Calculated properties

r2SCAN gives the trigonal V$_6$CN$_2$(0001) surface (space group P$\bar{3}$1m) a surface energy of 3.34 J/m2.